| Crystal | Symmetry | Functional | Result |
|---|---|---|---|
| L12 Pt3Zn | Pm-3m | DFT (PBE) | density of states within about 0.2 eV of the Fermi level 0.986 states/eV per atom |
| monoclinic Al₆SSe₅ | Cm | PBE+D3(BJ) | mean distance from the Al site to its 4 nearest neighbours 2.465 Å |